Formula  Symmetry  Case  Functional  Remark  Result
SnGaAg2(11-20) surface  #187  6.5 Å thin film  PBE  doubtful  average DOS within approximately ±0.2 eV of the Fermi level 0.348 states/eV per atom
SnSi4C3Ge2  R3m  P substituting for Ge (site 1 of 2), 1 in 8  r2SCAN  -  average DOS within approximately ±0.4 eV of the Fermi level 0.131 states/eV per atom